A Ga atom (bonded to 4 O at 1.82 to 1.92 Å) in In-Ga-Zn oxide (amorphous, 1:3:2 metal atomic ratio) (melt-quench model no. 2, without defects) was studied in LAK on r2SCAN geometries (remark: such values missed their lab check; a learned potential made the glass), where its NQCC C_Q for Ga-71 equals -10.6 MHz.

Within ωB97M-V//r2SCAN+rVV10, InCl3 adsorbed on Si(100)-(2×1), with one H on each dimer atom (coverage 0.85 per nm², intact) (remark: not checked against measurements; counts from the monomer, though the vapour can be largely dimers; at best metastable, as a reacted form is lower in r2SCAN+rVV10) is found to have an adsorption energy, negative when adsorption is favourable of -0.76 eV.

gaseous Mo(CO)(PMe3)⁺ (sextet, cation of: carbonyl(trimethylphosphine)molybdenum) was studied in ωB97X-D3(BJ), where its center–ligand internuclear distance R(Mo–C) equals 2.235 angstrom, its internuclear separation R(Mo–P) equals 2.567 angstrom and its angle subtended at Mo by C and P equals 180 degrees.

Within ωB97M-V//ωB97X-D3(BJ), gaseous PbBr2 (name: lead dibromide) is found to have a Pb 6p character of the added electron's orbital in the geometry-optimised anion of 87 %, a Br 4p character of the added electron's orbital in the geometry-optimised anion of 10 % and a r.m.s. radius of the attached electron's orbital in the geometry-optimised anion of 2.1 angstrom.

the gas-phase reaction HfCpCl3 + Si(NH2)(OSiH3)3 → Hf(NHSi(OSiH3)3)Cl3 + CpH (second reactant: a molecular model of an amino group on oxide; surface modeled: silicon oxynitride) was studied in PBE0-D3(BJ)//ωB97X-D3(BJ) (remark: not checked against measurements; another of the model's groups binds in the highest saddle, which may lie too low), where its Δ‡H at 298 K (singlet PES, referenced to separated reactants) equals 69.7 kJ mol⁻¹.

the aqueous cleavage of the Si-O bond of Si(CH3)3-OSiH3 (a cluster model of a low-k organosilicate) by HF2⁻ (3 further explicit waters, etchant at 1 mol/L, associative path) was studied in LC-ωPBE-D3(BJ)/SMD//B3LYP-D4 (remark: this method missed its lab check; the change with temperature is unreliable), where its lg(k/s⁻¹) per bond from Eyring theory at 80 °C and c(etchant) = 1 mol/L equals -1.9.

Within GGA-PBEsol, Hf0.5Zr0.5O2:Ca (Pca2₁, 6.25% cation-site substitution, 3.12% of O sites vacant for charge balance) (stress-free, single Hf15Zr15Ca2O62 special quasirandom structure, collective polarization reversal through the nonpolar tetragonal intermediate) (remark: the same calculation in r2SCAN+rVV10 missed its lab check; the tetragonal structure is distorted; real films switch at far lower fields) is found to have an intrinsic coercive field for forward switching, from the steepest slope of the energy path of 11.4 MV/cm and a homogeneous-switching coercive field from the path's steepest slope, backward of 8.8 MV/cm.

Within optB86b-vdW, a 3-layer stack of GaS in AbbA CaaC AccA stacking (registry given bottom first, anions in caps) (remark: not checked against measurements) is found to have an average electrostatic potential at the atoms of layer 2 relative to those of layer 1 (layers numbered from the bottom) of 22.7 mV and an average electrostatic potential at the atoms of layer 3 relative to those of layer 2 (layers numbered from the bottom) of -6.5 mV.

the aqueous cleavage of the Ge-Ge bond of Ge(OH)3-GeH3 (a cluster model of germanium) by F⁻ (3 further explicit waters, etchant at 1 mol/L, associative path) was studied in r2SCAN-D4/SMD//B3LYP-D4 (remark: this method missed its lab check; the change with temperature is unreliable; ωB97M-V's barriers for Ge and SiGe are far above those from measured etch rates), where its lg(k/s⁻¹) per bond from Eyring theory at 80 °C and c(etchant) = 1 mol/L equals -6.1.

the reaction CCHCHC(O)CHC* + O* → CCHC(O)CHCC* + OH* on Mo(110) was studied in optB88-vdW//rev-vdW-DF2 (remark: the same calculation in rev-vdW-DF2 missed its lab check), where its energy barrier measured from the isolated adsorbed reactants equals 2.05 eV.

Within transition-state theory on HSE06-D3(BJ)//r2SCAN+rVV10, AsH3 adsorbed on amorphous HfO2 with 6.7 OH per 100 Å² of surface (10 Pa gas pressure, 1.19 nm² cell) (remark: not checked against measurements; one patch of a glass that a learned potential made) is found to have a log10 of the equilibrium fractional coverage by the intact molecule at 250 °C, ignoring reactions of -4.8.

Within ωB97M-V//ωB97X-D3(BJ), gaseous Al(CF3)2⁻ (anion of: bis(trifluoromethyl)aluminium) is found to have a ground-state multiplicity of 1.